DFT results

## (11-20) TaNbSi surface in P3m1, t_film = 8.4 Å
PBE results
calculated energy gap: 0.00 eV

## Al4In2P2As3Sb in Cm
PBE results
electron effective mass m*: 0.11 m_e